First-principles data

| compound | symmetry | case | functional | remark | result |
|---|---|---|---|---|---|
| TiSi | Pnma | interstitial H, most stable site, H next to 4 Ti and 4 Si | r2SCAN meta-GGA | - | smallest ħω of the three localized H modes in a rigid host lattice 101 meV; second-lowest of the three local vibrational mode energies of H (host atoms fixed) 117 meV; highest vibrational mode energy ħω of H (host atoms fixed) 131 meV |
| cubic Ag | Fm3̄m | H–vacancy complex, H coordinated by 5 Ag | r2SCAN meta-GGA | - | smallest ħω of the three localized H modes in a rigid host lattice 58 meV; second-lowest of the three local vibrational mode energies of H (host atoms fixed) 67 meV; highest vibrational mode energy ħω of H (host atoms fixed) 67 meV |
| cubic ScAl₃ | Pm3̄m | H bound to the Sc vacancy, hydrogen with 4 Al and 1 Sc in its coordination shell | r2SCAN meta-GGA | - | smallest ħω of the three localized H modes in a rigid host lattice 49 meV; second-lowest of the three local vibrational mode energies of H (host atoms fixed) 72 meV; highest vibrational mode energy ħω of H (host atoms fixed) 136 meV |
| cubic TaC | Fm3̄m | interstitial H atom (Hᵢ), most favorable position, H 1-fold coordinated by C | r2SCAN meta-GGA | - | smallest ħω of the three localized H modes in a rigid host lattice 141 meV; second-lowest of the three local vibrational mode energies of H (host atoms fixed) 141 meV; highest vibrational mode energy ħω of H (host atoms fixed) 300 meV |
| tetragonal IrO₂ | P4₂/mnm | migration of the H interstitial, at the highest-energy saddle point for 3D diffusion, H coordinated by 1 O | r2SCAN meta-GGA | - | ħω of H (softer of two modes perpendicular to the path, fixed host) 184 meV; energy ħω of the higher of the two H modes transverse to the diffusion path (frozen lattice) 317 meV |
| Pd | Fm-3m | interstitial H, most stable site without zero-point energy, H next to 4 Pd | r2SCAN meta-GGA | run without spin, though r2SCAN would give the crystal moments | smallest ħω of the three localized H modes in a rigid host lattice 125 meV; second-lowest of the three local vibrational mode energies of H (host atoms fixed) 125 meV; highest vibrational mode energy ħω of H (host atoms fixed) 125 meV |
| hexagonal AlV₂C | P6₃/mmc | interstitial H atom (Hᵢ), a further low-energy site, H surrounded by 1 Al and 3 V, offset 1.53 Å from the closest undisplaced Al position | r2SCAN meta-GGA | - | smallest ħω of the three localized H modes in a rigid host lattice 163 meV; second-lowest of the three local vibrational mode energies of H (host atoms fixed) 163 meV; highest vibrational mode energy ħω of H (host atoms fixed) 198 meV |
| hexagonal WC | P6̄m2 | migration of the H interstitial, highest saddle point for 3D diffusion, H coordinated by 1 C, host C displaced from lattice sites | r2SCAN meta-GGA | - | ħω of H (softer of two modes perpendicular to the path, fixed host) 261 meV; energy ħω of the higher of the two H modes transverse to the diffusion path (frozen lattice) 333 meV |
| tetragonal AlTiN₂ | I4₁/amd | migration of the H interstitial, at the highest-energy saddle point for 3D diffusion, H coordinated by 1 N and 1 Ti | r2SCAN meta-GGA | - | ħω of H (softer of two modes perpendicular to the path, fixed host) 161 meV; energy ħω of the higher of the two H modes transverse to the diffusion path (frozen lattice) 203 meV |
| tetragonal Al₃Nb | I4/mmm | migration of the H interstitial, highest saddle point for diffusion in the (001) plane, H coordinated by 2 Al and 1 Nb | r2SCAN meta-GGA | - | ħω of H (softer of two modes perpendicular to the path, fixed host) 171 meV; energy ħω of the higher of the two H modes transverse to the diffusion path (frozen lattice) 201 meV |
| OsAl | Pm-3m | H trapped at a vacancy of Al, H next to 1 Os and 3 Al, one Os atom moved from its own site to a site of Al | r2SCAN meta-GGA | - | smallest ħω of the three localized H modes in a rigid host lattice 86 meV; second-lowest of the three local vibrational mode energies of H (host atoms fixed) 88 meV; highest vibrational mode energy ħω of H (host atoms fixed) 236 meV |
| cubic Mo | Im3̄m | migration of the H interstitial, at the highest-energy saddle point for 3D diffusion, H coordinated by 5 Mo | r2SCAN meta-GGA | - | ħω of H (softer of two modes perpendicular to the path, fixed host) 166 meV; energy ħω of the higher of the two H modes transverse to the diffusion path (frozen lattice) 250 meV |
| tetragonal Al₃Ti | I4/mmm | migration of the H interstitial, highest saddle point for diffusion in the (001) plane, H coordinated by 2 Al and 1 Ti | r2SCAN meta-GGA | - | ħω of H (softer of two modes perpendicular to the path, fixed host) 170 meV; energy ħω of the higher of the two H modes transverse to the diffusion path (frozen lattice) 190 meV |
| cubic ZrC | Fm3̄m | H bound to the C vacancy, H coordinated by 6 Zr | r2SCAN meta-GGA | - | smallest ħω of the three localized H modes in a rigid host lattice 92 meV; second-lowest of the three local vibrational mode energies of H (host atoms fixed) 92 meV; highest vibrational mode energy ħω of H (host atoms fixed) 92 meV |
| cubic VC | Fm3̄m | migration of the H interstitial, at the highest-energy saddle point for 3D diffusion, H coordinated by 2 C and 2 V | r2SCAN meta-GGA | run without spin, though r2SCAN would give the crystal moments | ħω of H (softer of two modes perpendicular to the path, fixed host) 75 meV; energy ħω of the higher of the two H modes transverse to the diffusion path (frozen lattice) 258 meV |
| AuAl2 | Fm-3m | H trapped at a vacancy of Au, H next to 4 Al | r2SCAN meta-GGA | - | smallest ħω of the three localized H modes in a rigid host lattice 45 meV; second-lowest of the three local vibrational mode energies of H (host atoms fixed) 53 meV; highest vibrational mode energy ħω of H (host atoms fixed) 88 meV |
| orthorhombic IrSi | Pnma | migration of the H interstitial, highest saddle point on the [010] migration path, H adjacent to 2 Ir and 1 Si | r2SCAN meta-GGA | - | ħω of H (softer of two modes perpendicular to the path, fixed host) 90 meV; energy ħω of the higher of the two H modes transverse to the diffusion path (frozen lattice) 232 meV |